MnAlSn in Pnma, no. 62, +0.8% (001) biaxial strain / PBEsol / calculated minimum direct energy gap 0.465 eV
MgP2O6 in P-31m / HSE12s / calculated minimum direct energy gap 9.090 eV
AlIn3O6 in R3, no. 146 / DD-RSH-CAM / calculated minimum direct energy gap 4.747 eV
CsCu3S2 in C2/m, on the lattice of TlCu3S2 / r2SCAN0 / calculated minimum direct energy gap 2.878 eV
InAlPAs in P3m1, no. 156, under uniaxial strain of -4.5% in the [1-100] direction / DSH / calculated minimum direct energy gap 1.942 eV
Tl2Se5 in I4/m, no. 87 / HSE06 / calculated minimum direct energy gap 1.605 eV
BaPbSO6 in P312, no. 149 / PBEsol / calculated minimum direct energy gap 1.543 eV
KCaIrH6 in F-43m, no. 216 / N12 / calculated minimum direct energy gap 3.229 eV
MgSiO3 in Ibam, no. 72, shear strain of +1.12% between the [001] and [010] directions / GW (G0W0@r2SCAN) / calculated minimum direct energy gap 7.824 eV [experiment: unstrained MgSiO3 (enstatite, Pbca): band gap 8.8 eV (300 K, normal-incidence specular reflectance)]
Al2O3 in R3m, no. 160 / GLLB-SC / calculated minimum direct energy gap 7.396 eV [experiment: Al2O3 (sapphire, R-3c): band gap 9.0 eV]
4H-ZnS in P63mc, no. 186, shear strain of +6.75% between the [1-100] and [11-20] directions / HSE06 / calculated minimum direct energy gap 3.238 eV [experiment: unstrained ZnS (4H, P63mc): band gap 3.85 eV]
Na3Sr3AsSb2 in P-62m, at 1.5 GPa / HSE06 / calculated minimum direct energy gap 1.781 eV